{"compound": "gas-phase reaction Co(acac)(C2H4)2 → Co(acac)(C2H4) + C2H4", "system": "acac: acetylacetonato", "method": "ωB97M-V//PBE0-D3(BJ)", "remark": "this method missed its lab check; a ground state's spin is unsure", "bond dissociation enthalpy (BDE) at 298 K [kJ/mol]": 49.6, "G(products) − G(reactants) at 298 K and 1 bar [kJ/mol]": 0.0, "G(products) − G(reactants) at 500 K and 1 bar [kJ/mol]": -34, "G(products) − G(reactants) at 700 K and 1 bar [kJ/mol]": -67}
{"compound": "gas-phase reaction GaMe2(CH2SiMe3) → GaMe2 + CH2SiMe3", "method": "ωB97M(2)//PBE0-D3(BJ)", "remark": "not checked against measurements", "bond dissociation enthalpy (BDE) at 298 K [kJ/mol]": 328.5}
{"compound": "gas-phase reaction TaCl4Br → TaCl3Br + Cl", "method": "CCSD(T)//PBE0-D3(BJ)", "bond dissociation enthalpy (BDE) at 298 K [kJ/mol]": 344.7}
{"compound": "the gas-phase reaction CuCl(py) → CuCl + pyridine", "system": "py: pyridine", "method": "ωB97M(2)//PBE0-D3(BJ)", "remark": "this method missed its lab check", "bond dissociation enthalpy (BDE) at 298 K [kJ/mol]": 208.0}
{"compound": "gas-phase reaction MgCpMe → MgCp + Me", "method": "ωB97M-V//PBE0-D3(BJ)", "remark": "not checked against measurements", "bond dissociation enthalpy (BDE) at 298 K [kJ/mol]": 283.8, "G(products) − G(reactants) at 298 K and 1 bar [kJ/mol]": 241, "G(products) − G(reactants) at 500 K and 1 bar [kJ/mol]": 210, "G(products) − G(reactants) at 700 K and 1 bar [kJ/mol]": 179}
{"compound": "gas-phase reaction HfCl3(OiPr) → HfCl3 + OiPr", "method": "CCSD(T)//PBE0-D3(BJ)", "remark": "not checked against measurements", "bond dissociation enthalpy (BDE) at 298 K [kJ/mol]": 537.9}
{"compound": "gas-phase reaction Ru(hfac)3 → Ru(hfac)2 + hfac", "system": "hfac: hexafluoroacetylacetonato", "method": "r2SCAN-D4//PBE0-D3(BJ)", "remark": "not checked against measurements", "bond dissociation enthalpy (BDE) at 298 K [kJ/mol]": 356.9}
{"compound": "gas-phase reaction AlH3(SMe2) → AlH3 + Me2S", "method": "CCSD(T)//PBE0-D3(BJ)", "bond dissociation enthalpy (BDE) at 298 K [kJ/mol]": 86.9}